Formula  Space group  System  Method  Remark  Result
monoclinic CuNCO  No. 8  under uniaxial strain of +3.6% in the [010] direction, other dimensions fixed  DFT-HSE06  doubtful  hole mass (harmonic mean over directions) 3.125 m_e
trigonal BeCaPH  No. 156  -  WC  -  hole mass (harmonic mean over directions) 0.404 m_e
Ni2ZrSnO6  R3  spins ferromagnetic  DFT-r2SCAN  doubtful  hole mass (harmonic mean over directions) 1.889 m_e
stannite CdCu2SiTe4  No. 121  -1.2% (110) biaxial strain  DFT-r2SCAN  -  hole mass (harmonic mean over directions) 0.203 m_e; energy relative to the unstrained cell 2.683 meV/atom; mean in-plane stress, positive in tension -1.451 GPa